Calculations on NbCo2Al4 (space group R-3m) with DFT (r2SCAN) yield a calculated density of 5.37 g/cc, a formation energy with respect to competing phases of 177 meV/atom, an E_coh of 4.65 eV per atom and a D(EF) of 0.33 per eV per atom.